{"formula": "HfO2", "sg": "P42/nmc", "case": "interstitial C", "xc": "DD-RSH-CAM", "nearest-neighbour C–O distance, charge state -2 [Å]": 1.42}
{"formula": "tetragonal BaTiO₃", "sg": "P4mm, no. 99", "case": "carbon on the oxygen site, on the 2c site with 2 Ti neighbours at a mean 1.99 Å", "xc": "DD-RSH-CAM", "remark": "the perfect host is probably unstable at 0 K", "nearest-neighbour C–O distance, charge state +6 [Å]": 1.26, "off-centre displacement of the C atom at charge +6 [Å]": 2.83}
{"formula": "HfZrO₄", "sg": "P1̄, no. 2", "case": "carbon interstitial defect, an ordered alloy", "xc": "DD-RSH-CAM", "nearest-neighbour C–O distance, charge state -2 [Å]": 1.38}